ZrO$_2$:Mg (Pca2₁, 3.12% cation-site substitution, 1.56% of O sites vacant for charge balance), (001) thin film, in-plane biaxial strain -2%, one Zr$_{31}$MgO$_{63}$ quasirandom supercell, homogeneous ferroelectric switching with the path passing through the tetragonal polymorph by r²SCAN+rVV10 (remark: this method missed its lab check; real films switch at far lower fields) → E$_c$ (intrinsic, max. path slope, forward) 8.9 MV/cm, theoretical intrinsic coercivity from the steepest slope of the polarization-reversal path, backward 7.4 MV/cm
reaction Ti(N(CH3)2)4* → Ti(CH3NCH2)(N(CH3)2)3* + H* on Si-terminated C54-TiSi2(111) precovered with 8.8 Si per nm², surface cell area 1.82 nm² by harmonic transition-state theory on RPBE//rev-vdW-DF2 (remark: the barrier may be far too high, as the path may not begin at the reactant's lowest pose; the search may have missed a lower arrangement of the layer; may be too fast, as any rise to the separated fragments isn't counted) → log10 of the reaction probability per gas-surface collision at 300 °C -16.7
V_O+2H complex in a-InGaZnO (In:Ga:Zn = 10:1:1) by HISS (remark: a learned potential made the glass; not checked against measurements) → SD of the (+2/0) CTL over sites 0.18 eV, standard deviation among sites of the charge-state transition level (+2/0), after any energetically downhill hop in either charge state 0.21 eV
GaN (wurtzite), Ca content 8.33% and Si content 8.33% of cation sites, (0001) layer biaxially strained by +2%, one Ga$_{40}$Ca$_4$Si$_4$N$_{48}$ quasirandom cell, no configurational averaging by r²SCAN+rVV10 → average Born effective charge of Ga perpendicular to the c axis 2.68 e, mean c-axis Born effective charge of Ga 2.78 e, average Born effective charge of Ca perpendicular to the c axis 2.13 e, mean c-axis Born effective charge of Ca 2.30 e, average Born effective charge of Si perpendicular to the c axis 3.19 e, mean c-axis Born effective charge of Si 3.23 e